Calculated properties

Sb (C2/m, no. 12) | optB88-vdW | highest phonon frequency at q = 0 for the cell used in the calculation 157.6 1/cm
1T-VSe2 (P-3m1) | vdW-DF-cx | DOS within ~0.4 eV of EF 0.713 states/eV per atom | spin polarization around the Fermi energy 20.47 % | maximum site-projected spin moment 0.738 μB
CoGe2N2S2 (C2/m), at 2 GPa | N12 | DOS within ~0.2 eV of EF 0.374 states/eV per atom
RbK5P2 (P3m1, no. 156) | PET-OMat-S+D3(BJ) (machine-learned potential) | c44 5.93 GPa | ν_VRH 0.287 | isotropic aggregate VP 3.494 km/s | polycrystalline transverse sound velocity 1.910 km/s | Debye temperature ΘD from the average sound velocity 194.3 K
HfNbP2 (R3m, no. 160) | HSE06 | heat of formation -1.15 eV/atom
In4GaSb5 (Imm2) | r2SCAN+SOC | atomic volume 33.9 Å³ per atom
Rb2LiInF6 (Fm-3m, no. 225) | LDA | atomic volume 13.7 Å³ per atom
LaYV2O8 (I-4m2, no. 119) | LDA+U | atomic volume 13.8 Å³ per atom
WMoPt4 (P4/mmm) | optB88-vdW | atomic volume 15.6 Å³ per atom
Na2CaGeCl6 (R3), at 2 GPa | HSE06+BSE | Eb^exc of the direct-exciton ground state 0.805 eV | optical gap (lowest bright exciton) 4.287 eV | real part of the complex refractive index at 589 nm with excitonic effects 2.036
Na2Ga2O2SSe (Pm), +2% biaxial strain in the (001) plane, other dimensions held | MACE-MPA-0 (machine-learned potential) | strain-induced change in total energy 4.969 meV/atom | ⟨σ∥⟩ (tension positive) 1.937 GPa
InMnP (P4/nmm, no. 129), at the lattice parameters of MgMnP | HSE06 (remark: doubtful) | lowest zone-center optical phonon frequency (negative if imaginary) 87.57 1/cm